Simulation summary

1. CoSi2WZr in I-4m2: SevenNet-0 (machine-learned potential) lowest optical phonon at the zone centre (negative if imaginary) 115.8 cm⁻¹
2. AsPSb2Sr6 in Pmm2: r2SCAN+D3(BJ) (remark: doubtful: it includes the strain energy of another functional's geometry) energy of mixing from Sr3AsSb and Sr3PSb in the Pmmn structure 0.914 meV/atom
3. AuBaGeZn2 in I4mm, silver incorporated on the gold sublattice, 1 out of 5: DFT-r2SCAN substitution energy 0.88 eV
4. Fe4Pt in I4/m, (110)-oriented surface, 13.8 Å thick: r2SCAN+rVV10 (remark: doubtful: it includes the strain energy of another functional's geometry) surface energy 2.99 J/m²